Within PBEsol, pyrochlore cadmium pyrotantalate (+4.5% shear strain between [001] and [110]) is found to have a calculated smallest direct gap of 2.337 eV.
Within GLLB-SC, ordered Si₀.₅Ge₂.₅N₄ (Pm) is found to have a calculated smallest direct gap of 4.181 eV.